DFT results

formula	symmetry	system	functional	remark	result
Hg<sub>2</sub>Al<sub>7</sub>InSb<sub>8</sub>Te<sub>2</sub>	Pm	-	GGA-PBEsol	-	direction-averaged hole mass m<sub>h</sub> (harmonic mean) 0.128 m_e; energy of mixing ΔE<sub>mix</sub> (reference states: HgIn<sub>4</sub>Sb<sub>4</sub>Te and HgAl<sub>4</sub>Sb<sub>4</sub>Te, both in space group R3m) 1.501 meV per atom
CoSi	C2/m	-	BEEF-vdW	-	density of states within about 0.4 eV of the Fermi energy 0.594 states/eV per atom
Ca<sub>2</sub>PtAu	Amm2	-	r²SCAN	-	unit cell dimension a 4.476 angstrom; b-axis length 3.964 angstrom; c-axis lattice parameter 10.77 angstrom
SrLaAu<sub>3</sub>	Cmcm	(001) face, 6.9 Å slab	GGA-PBEsol	-	surface energy γ 0.94 J m-2
HfRhCuZn	F-43m	(110) face, 6.6 Å slab	HSE	-	density of states within about 0.2 eV of the Fermi energy 0.569 states/eV per atom
Mo₂SSeTe₂	C2/m	nanosheet, 1 layer	r2SCAN+D3(BJ)	-	E<sub>form</sub> -0.46 eV atom⁻¹
NaMnO4	P21/c	Re substituting for Mn, 1 in 4	r2SCAN+rVV10	-	ΔE<sub>sub</sub> -2.72 eV
Fe<sub>3</sub>Ga<sub>2</sub>	R-3m	(10-11) face, 12.5 Å slab	r²SCAN	-	average nearest-neighbour interatomic distance 2.460 angstrom; slab thickness between the outermost nuclei 12.20 angstrom; minimum atomic pair distance r<sub>min</sub> 2.383 angstrom
orthorhombic SrCuO<sub>2</sub>	-	Zr-for-Cu substitution, 1 out of 8	r2SCAN+D3(BJ)	-	density of states within about 0.4 eV of the Fermi energy 0.288 states/eV per atom
V<sub>2</sub>WRh	P4/mmm	(110) face, 8.6 Å slab	GGA-PBEsol	-	E<sub>vac</sub> − E<sub>F</sub> 4.79 eV
HfZrTiS₆	P3m1	sulfur-site phosphorus (site 1 of 6), 1 in 24	r2SCAN+D3(BJ)	doubtful	net spin magnetisation per cell 0.349 Bohr magnetons; largest local magnetic moment (spin contribution) 0.093 Bohr magnetons
Y<sub>2</sub>Sc<sub>4</sub>InN<sub>7</sub>	Imm2	neutral missing N atom (site 1 of 7), 28-atom supercell, referenced to the pure elements	DFT-LDA	doubtful: it includes the strain energy of another functional's geometry	formation energy 2.68 eV